Calculated properties

Cu (fcc) sigma-3 (111)[1-10] symmetric tilt grain boundary containing Ag, substituting for Cu on the boundary plane, one solute atom per 0.66 nm²
functional: r²SCAN
remark: this method missed its lab check
segregation energy relative to a substitutional site in bulk Cu (negative = favorable segregation): 0.00 eV

Cl segregated to the coincidence interface between Cu(001) and TiN(001), substituting on the most compressed Cu site, one solute atom per 0.83 nm², matched at 13:9 surface cells, rotated by 33.7°, TiN strained by 1.5% and 1.5%
functional: r²SCAN
remark: not checked against measurements; an idealized interface, with no sites tried inside the TiN
segregation energy relative to a substitutional site in bulk Cu (negative = favorable segregation): -0.52 eV

Cl solute atom at a CSL interface of Cu(111) and Ru(0001), one solute atom per 0.72 nm², matched at 13:12 surface cells, rotated by 16.1°, Ru strained by -2.7% and -2.7%
functional: RPBE
remark: not checked against measurements; an idealized interface, with no sites tried inside the Ru
min E_seg vs. substitutional solute in bulk Cu (E_seg < 0: segregation favored): -0.41 eV